Calculations on CdHgZn₂Se₄ in Pm, No. 6 with PET-MAD-S 1.6 (machine-learned potential) yield a G_VRH of 19.74 GPa, an E_Hill of 52.63 GPa, a maximum zone-centre vibrational frequency of the computational cell of 209.0 1/cm, a Poisson's ratio (Hill) of 0.333, an aggregate compressional wave velocity VP of 3.597 km s⁻¹ and a polycrystalline transverse sound velocity of 1.801 km s⁻¹.

Calculations on Ga2PSb in Pmn21 with vdW-DF2 yield a G_VRH of 29.67 GPa, an E_Hill of 72.37 GPa, a Poisson's ratio (Hill) of 0.220, a Vickers hardness (empirical model) of 4.480 GPa, an aggregate compressional wave velocity VP of 4.316 km s⁻¹ and a polycrystalline transverse sound velocity of 2.587 km s⁻¹.

Calculations on Fr8HfZrTe8 in Amm2 with PET-MAD-S 1.6 (machine-learned potential) yield a G_VRH of 2.79 GPa, an E_Hill of 7.67 GPa, a maximum zone-centre vibrational frequency of the computational cell of 234.8 1/cm, a ΔE_mix vs. I4̄2m Fr₄HfTe₄ and I4̄2m Fr₄ZrTe₄ of 0.029 meV atom⁻¹, a Poisson's ratio (Hill) of 0.372 and an aggregate compressional wave velocity VP of 1.604 km s⁻¹.

Calculations on AlInSe₂ in Cm, No. 8 with r²SCAN+D3(BJ) yield a G_VRH of 16.64 GPa, an E_Hill of 41.67 GPa, a ΔE_mix vs. R3m InSe and R3m AlSe of -21.87 meV atom⁻¹ and a Poisson's ratio (Hill) of 0.252.